formula  symmetry  case  method  remark  result
Ti3Mn4Al  P4/mmm  (001) surface  r2SCAN  -  surface energy γ 1.65 J m⁻²
ScZnO2  P-6m2  -  r2SCAN  -  E_form -2.58 eV atom⁻¹
B8 BeSe  -  -  r2SCAN  -  magnetization M 0.00 Bohr magnetons per atom
Al5Be11Co10  P4/mmm  -  PBEsol  -  mass per unit volume 5.57 g/cm^3; formation energy ΔEcp relative to the most competing phases 41 meV/atom; density of states at the Fermi energy 0.28 per eV per atom
Ga3BaSbO5  P-1  -  r2SCAN  -  E_form -1.98 eV atom⁻¹
Ti5Te6  C2/m  -  r²SCAN+rVV10  -  cell volume per atom 24.2 Å³ per atom
Ir5Fe  Cmmm  -  r2SCAN  -  magnetization M 0.00 Bohr magnetons per atom
W2FeMn4LiO12  P1  -  r²SCAN+U  -  shear modulus μ 57 GPa; modulus of elasticity 152 GPa
RuHfScNi3Ba6O18  R3m  -  r²SCAN+U  -  E(lowest collinear) − E(spin spiral) 3.2 meV per magnetic atom; spin-spiral twist rate q 210 ° per nm; spin-spiral period 17 Å; departure from collinearity between the closest mutually rotated neighbouring moments in the spiral 60 deg
LiB2H7 (1 0 2) surface  P4122  -  r2SCAN  -  surface energy γ 0.08 J m⁻²
spinel Ti2SiN4  -  -  r2SCAN  -  magnetization M 0.00 Bohr magnetons per atom
Li3MoO4(OH)  P-1  -  HSE06  -  calculated band gap 4.52 eV
Ba2TaO5  P1  -  r2SCAN  -  E_form -3.04 eV atom⁻¹
Ca5P3 (1 3 0) surface  C2/m  -  r²SCAN+rVV10  -  surface energy γ 0.97 J m⁻²
Bi2FeO5  Pnnm  -  r²SCAN+U+rVV10  -  magnetization M 0.00 Bohr magnetons per atom
Ba2K2SCl4  P21/c  -  r2SCAN  -  E_form -2.49 eV atom⁻¹
AlGaAg2O4  P-3m1  -  r2SCAN  -  calculated band gap 1.49 eV
Fe21LiO32  C2  -  r²SCAN+U  -  E_form -1.70 eV atom⁻¹
MoFe3Al6Si2  C222  -  r2SCAN  -  E_form -0.25 eV atom⁻¹
MnTc2O6  P-31m  -  r2SCAN  -  cell volume per atom 9.8 Å³ per atom
Pd5Co3O8  R-3m  -  r2SCAN  -  mass per unit volume 8.05 g/cm^3; formation energy ΔEcp relative to the most competing phases 77 meV/atom; energy of cohesion 4.44 eV atom⁻¹; density of states at the Fermi energy 0.47 per eV per atom
La7Ti4OsO21  P3c1  -  r²SCAN+U  -  bulk modulus B 160 GPa
YCoGe  P-62m  -  r2SCAN  the magnetic order is undecided  max. atomic moment 1.71 μB; saturation magnetic polarisation Js 0.00 T; absolute spin polarisation at the Fermi level 0.00 %; energy advantage of parallel spin alignment over the best alternative arrangement -80 meV per magnetic atom
Fe6O11H4  C2  -  r²SCAN+U+rVV10  -  magnetization M 0.00 Bohr magnetons per atom